First-principles data

CdMg<sub>2</sub>Zn<sub>2</sub>STe<sub>4</sub> (space group Cm); AM05 (remark: doubtful: it includes the strain energy of another functional's geometry); energy relative to the composition-weighted average of CdZn<sub>4</sub>STe<sub>4</sub> and CdMg<sub>4</sub>STe<sub>4</sub> in their Imm2 forms: 9.717 meV atom⁻¹